Crystal	Symmetry	System	Method	Remark	Result
CsHF	C2/m	Cl substituting for F, 1 in 8	PBEsol+D3	doubtful: it includes the strain energy of another functional's geometry	substitution energy 1.90 eV
rhombohedral TlCrC2O6	R-3	neutral native chromium interstitial, 30-atom cell	AM05	-	net spin magnetisation per cell 15 μB; largest on-site spin moment 4.043 μB
TiPtO4	I41md	-	HSE	-	theoretical bandgap energy 2.33 eV
monoclinic ordered Hf0.5Zr1.5S3	C2/m	-	GGA-PBEsol	without LO-TO splitting	highest phonon wavenumber at q = 0 (without LO–TO splitting) 394 cm⁻¹
cubic NaMoF6(001)	Fm-3m	8.4 Å film	r²SCAN+rVV10	-	net magnetization 0.12 μB per atom
trigonal InGa5Sb6	P3m1	-	r²SCANh	-	theoretical maximum bandgap in the neighbourhood of the Fermi energy 0.535 eV; theoretical HOMO-LUMO gap 0.535 eV
tetragonal BaMgLaRuO6	I-4	barium-site cesium, 1 in 4	PET-OMat-S (machine-learned potential)	not the ground state	substitution energy 4.44 eV
cubic CsBaIrH6	F-43m	neutral native barium interstitial, 72-atom cell	LDA	doubtful: the moment doesn't fit the electron count, so bands are partly filled on this k-mesh	net spin magnetisation per cell 0.859 μB; largest on-site spin moment 0.037 μB
Au3In4Sn2	I-4m2	(100) surface, 7.0 Å film	HSEsol	doubtful: the cell's symmetry or starting geometry may have kept it from a lower structure	WF 4.34 eV
monoclinic KCNSe	P2_1/c	-	r²SCAN	-	theoretical maximum bandgap in the neighbourhood of the Fermi energy 4.318 eV; theoretical HOMO-LUMO gap 4.318 eV
tetragonal Hf3Zr2VN6	P4mm	neutral vacancy on the hafnium sublattice (site 3 of 3), 48-atom cell	HSE	not the ground state	largest on-site spin moment 2.053 μB
orthorhombic Nb3N	Pnma	-	HSEsol	-	DOS near E_F (about ±0.4 eV) 0.325 states/eV per atom